Simulation summary

At the DFT (r2SCAN) level, Br incorporated on the Se sublattice (next to 3 Ta) in a sheet of CSe2TaV (x_Br = 5.56%) shows a geometric thickness (center to center of the outermost atoms) of 5.730 angstrom, an average distance from the dopant site to its 3 nearest neighbors of 2.705 angstrom and a ΔA_atom/A_atom of 0.377 %.